When a slab model of the tetragonal Hf0.5Zr0.5O2 (001) surface (P42/nmc, free-standing, 6 cation layers) (indexed on a 3.6 × 3.6 × 5.2 Å cell, Hf and Zr in alternate planes, with 4 H2O taken up on each face per 26 Å² cell) is calculated with r²SCAN+rVV10 (remark: not checked against measurements; the film left that phase as it relaxed, and what it became depends on the search; some molecules are loosely bound and turn easily; sensitive to the arrangement of H; the k-mesh can miss a band edge), the mean ionization potential (IP) of the top and bottom surfaces is 7.25 eV, the mean electron affinity of the two faces is 2.59 eV and the computed E_gap (counting any surface states) is 4.7 eV.
We ran HSE06 on r²SCAN+rVV10 geometries on a freestanding (100)-oriented antipolar Pbca HfO2 thin film with a thickness of 4 cation layers (indexed on a 10.0 × 5.2 × 5.0 Å cell, bare) (remark: not checked against measurements; it may have no barrier to the lower form; only metastable; the k-mesh can miss a band edge) and found that its mean ionization potential (IP) of the top and bottom surfaces is 8.17 eV, its mean electron affinity of the two faces is 2.79 eV and its computed E_gap (counting any surface states) is 5.4 eV.
We ran one-shot HSE06 on r²SCAN+rVV10 orbitals and geometries on a free-standing (111) film of 5 cation layers cut from cubic P-43m ZrO2 (at -1.5% biaxial strain, bare, held to its symmetry) (remark: not checked against measurements; keeps its phase only while its symmetry is held; the k-mesh can miss a band edge) and found that its ionization energy at the positive polar face is 7.93 eV, its ionization energy (IE) at the face with negative polarization charge is 8.00 eV, its EA of the positively polarized surface is 2.46 eV, its Eea (negatively polarised face) is 2.53 eV and its computed E_gap (counting any surface states) is 5.5 eV.